Computed values

Cu5IrTi2 (space group C222, no. 21) by PET-OMat-S (machine-learned potential) (remark: without LO-TO splitting) => highest Γ-point phonon frequency 261 cm^-1
PtIrNiV (space group Pmmm, no. 47) by PBEsol+SOC => DOS within ~0.2 eV of E_F 1.069 states/eV per atom, maximum site-projected spin moment 0.378 Bohr magnetons, maximum on-site orbital magnetic moment (absolute value) 0.017 Bohr magnetons
Nb5ZrN6 (space group P-6m2, no. 187) by BLYP => DOS within ~0.4 eV of E_F 0.263 states/eV per atom
Zn2Mg2Se3S (space group C2, no. 5) by r2SCAN+D3(BJ)-ATM (remark: doubtful: it includes the strain energy of another functional's geometry) => mixing energy relative to MgZnSe2 and MgZnS2 in the I-42d structure 3.927 meV/atom
ZnN6 (space group C2, no. 5), biaxially strained by -1.6% in the (001) plane by DSH => calculated minimum vertical band gap 6.699 eV
OsOBr2 (space group Immm, no. 71) by RPA@r2SCAN => formation energy -0.55 eV per atom
GaAlK2Te4 (space group I-42m, no. 121) by BEEF-vdW => atomic volume 34.2 Å^3/atom
CsCaLaI6 (space group P312) by PBEsol => lowest zone-center optical phonon frequency (negative if imaginary) 12.49 cm^-1, ⟨ε_∞⟩ 3.320, n_∞ (orientational average) 1.822, optical anisotropy Δn (n_e − n_o) -0.101
AgH3N3C3O3Cl (space group R3m) by MACE-MPA-0 (machine-learned potential) => lowest zone-center optical phonon frequency (negative if imaginary) 41.07 cm^-1
Zr2N2Se (space group P-3m1, no. 164) by B3PW91 => calculated minimum vertical band gap 2.885 eV
Cu2AgPTe4 (space group I-42m, no. 121) by HSE06 => formation energy -0.11 eV per atom
TiMg2 (space group P6/mmm) by LDA => DOS within ~0.2 eV of E_F 1.231 states/eV per atom, mean Fermi velocity ⟨v_F⟩ 2.265 10⁵ m/s
Rh2FeTi3 (space group P4/mmm, no. 123) by PBEsol => lowest zone-center optical phonon frequency (negative if imaginary) 68.00 cm^-1
Ge2N2O (space group Cmc21, no. 36) by LDA => calculated bandgap 3.33 eV
Hg2Mg3Se3Te2 (space group Cm, no. 8) by PBEsol => atomic volume 29.6 Å^3/atom
CaCdOTe (space group P63mc) by PBEsol => conduction-band effective mass 0.15 m0